DFT results

PBEsol predicts that Fr<sub>3</sub>HF<sub>2</sub> (space group No. 164) has a static dielectric constant ε<sub>0</sub> of 11.